Computed values

When H4AsF [P63mc] is calculated with PBE, the static relative permittivity is 2.3.
When K₂LiVS₄ [Fddd] (-2% biaxial strain in the (001) plane) is calculated with LDA, the m_h* (harmonic average over directions) is 1.418 mₑ, the energy relative to the unstrained structure is 2.912 meV/atom and the average of the two in-plane principal stresses (tension taken as positive) is -1.063 GPa.
When cubic perovskite RbPbI₃ is calculated with MS2, the m_h* (harmonic average over directions) is 0.116 mₑ.
When Cs₂PbSnF₆ [P4/mmm] is calculated with r2SCAN, the electron band mass is 0.40 mₑ.
When BiIn₃Se₂Te₄ [Imm2] is calculated with PET-OMAD-S (machine-learned potential), the K_0 is 47 GPa.
When Tl₂BiSbTe₄ [C2/m] (+0.75% uniaxial strain along [100]) is calculated with PBE, the calculated energy band gap is 0.28 eV.
When ordered Ba₀.₅Ca₀.₅RuO₃ [Imm2] is calculated with LDA, the density of states within about 0.2 eV of the Fermi energy is 0.767 states/eV per atom, the spin polarization near E_F is 1.50 % and the largest atomic spin magnetic moment is 0.882 μB.
When Zr₂PtCu [P4/mmm] is calculated with PBE, the density of states within about 0.2 eV of the Fermi energy is 0.978 states/eV per atom.
When BeY₃PS₄ [P4̄3m] is calculated with PBE0@PBE, the calculated energy band gap is 3.32 eV.
We ran PBEsol on LaSc₂AlN₄ [P2/m] and found that its E_form is -1.43 eV per atom.
When B1 InN is calculated with PBEsol, the K_0 is 178 GPa. Experiment gives InN (Fm-3m) a bulk modulus of 163 GPa (rock-salt, high-pressure phase, zero-pressure value, energy-dispersive XRD).
We ran PBEsol on MgCdZn₄O₆ [P3m1] (remark: doubtful: it includes the strain energy of another functional's geometry) and found that its E_form is -1.63 eV per atom.
When a sheet of H2MnO2 (+2% biaxial strain in its plane) is calculated with HSE06, the electron affinity is 1.40 eV.
When SrTiO₃ [P4mm] is calculated with GW (G0W0 from LDA), the calculated lowest direct bandgap is 3.914 eV. Experimentally, SrTiO3 (cubic perovskite, Pm-3m) has a smallest direct gap of 3.75 eV (Γ-Γ).
We ran PBE on α-Zr [P63/mmc] (remark: doubtful) and found that its average v_F is 3.032 10⁵ m/s.
We ran PBE on YIn₃N₄ [Cmmm] and found that its calculated energy band gap is 0.00 eV.